Simulation summary

According to BLYP, cubic ordered Na0.25Li0.75Cl (Pm-3m) (remark: doubtful: it includes the strain energy of another functional's geometry) has a mixing energy relative to LiCl and NaCl in the Fm-3m structure of 26.27 meV per atom.